DFT results

Sr2AuZn3Ge4 (P-4m2) was studied in DFT-r2SCAN, where its shear modulus equals 31.0 GPa, its Young's modulus equals 80.8 GPa, its Poisson ratio equals 0.30, its density equals 6.96 g/cm³, its hydrostatic bulk modulus equals 67.7 GPa and its universal anisotropy index equals 0.06. SrCu3Zr4O12 (No. 204) was studied in DFT-r2SCAN, where its shear modulus equals 95.5 GPa, its Young's modulus equals 247 GPa, its Poisson ratio equals 0.29, its density equals 5.84 g/cm³, its hydrostatic bulk modulus equals 201 GPa and its universal anisotropy index equals 0.16. MgPt2Al9 (No. 141) was studied in DFT-r2SCAN, where its shear modulus equals 42.4 GPa, its Young's modulus equals 113 GPa, its Poisson ratio equals 0.33, its density equals 5.46 g/cm³, its hydrostatic bulk modulus equals 108 GPa and its universal anisotropy index equals 0.03. Hf4CN2 (No. 12) was studied in DFT-r2SCAN, where its shear modulus equals 136 GPa, its Young's modulus equals 339 GPa, its Poisson ratio equals 0.24, its density equals 13.2 g/cm³, its hydrostatic bulk modulus equals 220 GPa and its universal anisotropy index equals 0.09. CrPdAu2 (P4/mmm) was studied in DFT-r2SCAN, where its shear modulus equals 38.7 GPa, its Young's modulus equals 107 GPa, its Poisson ratio equals 0.38, its density equals 14.1 g/cm³, its hydrostatic bulk modulus equals 146 GPa and its universal anisotropy index equals 2.3. Ba2Sr5B4S13 (No. 15) was studied in DFT-r2SCAN, where its shear modulus equals 21.8 GPa, its Young's modulus equals 54.9 GPa, its Poisson ratio equals 0.26, its density equals 3.39 g/cm³, its hydrostatic bulk modulus equals 38.2 GPa and its universal anisotropy index equals 0.12. ScRh3Zn2 (No. 164) was studied in DFT-r2SCAN, where its shear modulus equals 73.6 GPa, its Young's modulus equals 194 GPa, its Poisson ratio equals 0.32, its density equals 9.41 g/cm³, its hydrostatic bulk modulus equals 176 GPa and its universal anisotropy index equals 0.31. Within DFT-r2SCAN, Y2Pt4GaGe3 (No. 115) is found to have a shear modulus of 20.0 GPa, a Young's modulus of 57.3 GPa, a Poisson ratio of 0.43, a density of 11.3 g/cm³, a hydrostatic bulk modulus of 144 GPa and a universal anisotropy index of 14. PdTeSe (No. 31) was studied in DFT-r2SCAN, where its shear modulus equals 15.2 GPa, its Young's modulus equals 42.8 GPa, its Poisson ratio equals 0.41, its density equals 7.42 g/cm³, its hydrostatic bulk modulus equals 73.0 GPa and its universal anisotropy index equals 1.8. Within DFT-r2SCAN, LaCoGa5 (P4/mmm) is found to have a shear modulus of 56.0 GPa, a Young's modulus of 138 GPa, a Poisson ratio of 0.23, a density of 7.01 g/cm³, a hydrostatic bulk modulus of 85.0 GPa and a universal anisotropy index of 0.04. Sr3MnO5 (No. 140) was studied in r2SCAN+U, where its shear modulus equals 47.9 GPa, its Young's modulus equals 122 GPa, its Poisson ratio equals 0.27, its density equals 4.97 g/cm³, its hydrostatic bulk modulus equals 88.7 GPa and its universal anisotropy index equals 0.05. Rh2AuZn3 (No. 65) was studied in DFT-r2SCAN, where its shear modulus equals 71.2 GPa, its Young's modulus equals 188 GPa, its Poisson ratio equals 0.32, its density equals 11.9 g/cm³, its hydrostatic bulk modulus equals 176 GPa and its universal anisotropy index equals 0.62.